PET-OMAD-S (machine-learned potential) run on MgZrPtAg (F-43m) finished: G_VRH = 35.71 GPa, Young's modulus (Voigt–Reuss–Hill average) = 97.91 GPa, elastic tensor component C11 = 153.3 GPa, elastic tensor component C12 = 112.7 GPa, elastic tensor component C44 = 52.11 GPa, Poisson's ratio from the Hill-averaged bulk and shear moduli = 0.371